Task: estimate the PBEsol on HSE06 geometries result for Zn_Si in silicon (charge -1, spin 1/2, about Cs symmetry, nucleus: Si with 3 Si at 2.33 to 2.36 Å and 1 Zn at 2.36 Å, 3.87 Å from the atom with the most spin, mean of 2 alike) (remark: the isotropic part lacks core polarization).
Answer: ²⁹Si isotropic hyperfine coupling constant -9.92 MHz and ²⁹Si anisotropic HFCC A_aniso (A∥ = A_iso + 2A_aniso) -4.21 MHz

Q: What does DFT-HSE06 give for a nearest-neighbor P_Si–Ge_Si pair in low quartz (silica) (charge 0, spin 1/2, about C1 symmetry, nucleus: Si with 4 O at 1.60 to 1.62 Å, 3.15 Å from the atom with the most spin) (remark: this charge is never the stable one; the isotropic part lacks core polarization)?
A: The ²⁹Si isotropic hyperfine coupling constant is -15.7 MHz and the ²⁹Si anisotropic HFCC A_aniso (A∥ = A_iso + 2A_aniso) is -1.21 MHz.